{"formula": "Ti₂W₃N₆", "sg": "P6₃/mcm, hexagonal", "xc": "DFT-r2SCAN", "ΔEf [eV/atom]": -1.03}
{"formula": "LiY₂FeO₆", "sg": "P2₁/c, monoclinic", "xc": "r2SCAN+rVV10", "ΔEf [eV/atom]": -2.85}
{"formula": "TeO₂ (tellurium dioxide)", "sg": "I4₁/a, tetragonal", "xc": "r2SCAN+rVV10", "ΔEf [eV/atom]": -0.99, "experimental value": "TeO2 (P41212): formation enthalpy = -77.69 kcal/mol, or -1.123 eV/atom (298 K)"}
{"formula": "Ti12Pt2Au4C9", "sg": "P-3m1", "xc": "DFT-r2SCAN", "ΔEf [eV/atom]": -0.85}
{"formula": "PdO₂ (palladium dioxide)", "sg": "C2/m, monoclinic", "xc": "r2SCAN+rVV10", "ΔEf [eV/atom]": -0.48}
{"formula": "K₄Li₂CaSiAs₄", "sg": "I4̄2m, tetragonal", "xc": "r2SCAN+rVV10", "ΔEf [eV/atom]": -0.74}
{"formula": "Zn6SiCl16", "sg": "I-43m", "xc": "DFT-r2SCAN", "ΔEf [eV/atom]": -1.40}
{"formula": "Ni₃Ga₂Si₃", "sg": "R3̄m, rhombohedral", "xc": "DFT-r2SCAN", "ΔEf [eV/atom]": -0.36}